Simulation summary

Crystal & Symmetry & Method & Result \\
\hline
FeSeS & P21/c & r²SCAN & elastic constant (C11) 305 GPa; elastic constant (C12) 40.3 GPa; elastic constant (C13) 58.8 GPa; elastic constant (C22) 355 GPa; elastic constant (C23) 38.6 GPa; elastic constant (C33) 309 GPa \\
La8Zn2Si & C2/m & r²SCAN & elastic constant (C11) 58.4 GPa; elastic constant (C12) 16.4 GPa; elastic constant (C13) 29.3 GPa; elastic constant (C22) 54.4 GPa; elastic constant (C23) 31.4 GPa; elastic constant (C33) 51.1 GPa \\
Mn3GeC & I4/mcm & r²SCAN & elastic constant (C11) 340 GPa; elastic constant (C12) 70.3 GPa; elastic constant (C13) 38.3 GPa; elastic constant (C33) 315 GPa; elastic constant (C44) 67.5 GPa; elastic constant (C66) 71.9 GPa \\
CrMn2Ru5 & Cm & r²SCAN & elastic constant (C46) -0.5 GPa \\
SrLa5Se6 & C2/m & r2SCAN+rVV10 & elastic constant (C11) 117 GPa; elastic constant (C12) 37.8 GPa; elastic constant (C13) 56.6 GPa; elastic constant (C22) 118 GPa; elastic constant (C23) 57.4 GPa; elastic constant (C33) 97.5 GPa \\
Na2CuRhO4 & P2/m & r²SCAN & elastic constant (C11) 188 GPa; elastic constant (C12) 70.5 GPa; elastic constant (C13) 77.3 GPa; elastic constant (C22) 263 GPa; elastic constant (C23) 104 GPa; elastic constant (C33) 232 GPa \\
C17H20O & Cc & r2SCAN+rVV10 & elastic constant (C46) -1.6 GPa \\
Zr3TaMn8 & Cm & r²SCAN & elastic constant (C46) -5.5 GPa \\
MnPd3Ge2 & Pnma & r²SCAN & elastic constant (C44) 61.0 GPa; elastic constant (C55) 53.6 GPa; elastic constant (C66) 61.2 GPa \\
Li4Si2H & Cmmm & r²SCAN & elastic constant (C44) 31.7 GPa; elastic constant (C55) 44.3 GPa; elastic constant (C66) 47.9 GPa \\
CaC6 & R-3m & r²SCAN & elastic constant (C11) 757 GPa; elastic constant (C12) 84.6 GPa; elastic constant (C13) 36.8 GPa; elastic constant (C33) 144 GPa; elastic constant (C44) 23.0 GPa; elastic constant (C14) 0.9 GPa \\
Mg2Pd3Sn & P-3m1 & r²SCAN & elastic constant (C11) 190 GPa; elastic constant (C12) 87.4 GPa; elastic constant (C13) 76.0 GPa; elastic constant (C33) 212 GPa; elastic constant (C44) 33.5 GPa; elastic constant (C14) -22.8 GPa \\